Computed values

Crystal & System & Theory & Remark & Result \\
\hline
freestanding (111)-oriented Hf0.5Zr0.5O2 thin film 6 cation layers thick, cut from the ferroelectric orthorhombic Pca2_1 phase & spontaneous polarization along c, Hf/Zr/Hf/Zr plane sequence, 1 OH⁻/45 Å² added to the + face, 1 H⁺/45 Å² to the − face & r2SCAN+rVV10 & not checked against measurements & mean bond length of OH bound to 2 cations (at the polarization's negative face) 2.20 Å; mean Bader charge of OH bound to 2 cations (at the polarization's negative face) -0.71 e \\
freestanding (101)-oriented HfO2 thin film 8 cation layers thick, cut from the ferroelectric orthorhombic Pca2_1 phase & bulk P ∥ c, 3 HCl/face taken up in a 36 Å² cell, P+ and P− faces as cut & r2SCAN+rVV10 & not checked against measurements; the film left that phase as it relaxed, and what it became depends on the search & mean bond length of OH bound to 2 cations (at the polarization's negative face) 2.09 Å; mean Bader charge of OH bound to 2 cations (at the polarization's negative face) -0.67 e; mean bond length of H2O bound to 1 cation (at the polarization's negative face) 2.20 Å; mean Bader charge of H2O bound to 1 cation (at the polarization's negative face) 0.01 e \\